- m-hafnium oxide, F substituting for O (FO), on O bonded to 3 Hf at 2.08 Å on average, magnetization 0 μB per cell at charge +1 and 1 μB per cell at charge 0: DD-r2SCAN (remark: such values missed their lab check) vertical excitation energy from the defect level to the CBM, initial charge state 0 1.65 eV